We ran rSCAN on wurtzite aluminum antimonide ((0001) plane strained biaxially by +1.5%) and found that its theoretical Eg^dir is 1.154 eV. Measurements on unstrained AlSb (F-43m) find a smallest direct gap of 2.3 eV (300 K).
We ran r²SCAN on HfTiRuPtSb₂ [Cc, #9] and found that its minimum first-shell coordination distance d_min of Ti is 2.639 Å and its largest Ti–ligand distance in the first coordination shell is 3.218 Å.
We ran SevenNet-0+D3(BJ) (machine-learned potential) on SrTiF₅ [C2/c, #15] and found that its bulk modulus K is 58 GPa.
We ran r²SCAN on Ba₂MgBi₂ [Cmc2₁, #36] and found that its hole effective mass mh* harmonically averaged over directions is 0.259 mₑ.